When a Zn atom (neighbours O at 2.06, 2.08, 2.26 and 2.31 Å; H at 1.67 Å; nearest metal Zn at 3.14 Å; 1.67 Å from the defect) at an O vacancy holding two H (charge 0; as two H on metals; the missing O was bonded to 2 In and 2 Zn; nearest metals Zn at 1.8 Å, Zn at 2.0 Å, In at 2.2 Å, Ga at 3.4 Å and Ga at 3.5 Å) in non-crystalline InGaZnO4 formed by cooling at 270 kelvin per picosecond is calculated with LAK on r2SCAN geometries (remark: such values missed their lab check; a learned potential made the glass; includes a lasting rearrangement of the glass), the C_Q(⁶⁷Zn) is -19.3 MHz and the electric field gradient asymmetry parameter is 0.38.